DFT results

compound; system; method; remark; I_IR per cell (E ⊥ surface) [km/mol]
α-cristobalite SiO2(101) with 4.9 single silanols per nm²; "band of the Si-O stretch of OH bonded to Si (mixed with the bend of OH bonded to Si; motion of the slab's own bonds; the lower in wavenumber of 2 such; 7 modes per cell), 1.6 nm² cell"; PBEsol; not checked against measurements; 5.9
Si(001)-2×1 surface without adsorbates; "band of the Ge-B stretch of BH2 bonded to two Ge (mixed with the skeletal bend at GeH bonded to B, Ge and two Si; the higher in wavenumber of 2 such; one mode per cell) at the reacting site after the step BH3(g) → BH2* + H* (at the two atoms of one dimer (bare Ge and bare Ge)), 2.4 nm² supercell"; r2SCAN+rVV10; "not checked against measurements; this method's intensities are noisy on Si and Ge, and weak ones by twofold or more; the product may have lower forms"; 0.0